formula & system & method & remark & nearest-neighbour distance d$_{NN}$ of Ti (neighbour: S), charge +4 [Å] & nearest-neighbour distance d$_{NN}$ of Ti (neighbour: S), charge +3 [Å] & nearest-neighbour distance d$_{NN}$ of Ti (neighbour: S), charge -3 [Å] \\
\hline
stibnite Sb$_2$S$_3$ & Ti interstitial defect (Ti$_{\mathrm{i}}$) & DD-RSH-CAM & this charge state isn't settled & 2.27 & 2.34 & 2.28 \\